PET-OMat-S (machine-learned potential) gives Ni₂AuPtSi₂ (P3m1) a heat of formation of -0.31 eV/atom.